Crystal	Space group	System	Functional	Frequency of the lowest Γ-point optical mode (negative values denote imaginary frequencies) [1/cm]
AlFe7	Fm-3m, cubic	-	PET-OMat-S (machine-learned potential)	130.4
Ba3Au2P4	C2/m	-	PBEsol	51.24
Fe3CrN4	Pc, monoclinic	-	MACE-MPA-0 (machine-learned potential)	25.38
KLuTe4	P4/nbm	-	PBEsol	32.59
MnMg2N3	P-1, triclinic	-	PET-OMat-S (machine-learned potential)	136.5
HgSn3STe3	R3m, rhombohedral	-	MACE-MPA-0 (machine-learned potential)	13.67
In2AlCu3Rh6	C2/m, monoclinic	-	PET-OMat-S (machine-learned potential)	53.48
CO2	Pnma, orthorhombic	pressure: 1 GPa	r2SCAN+D3(BJ)	53.85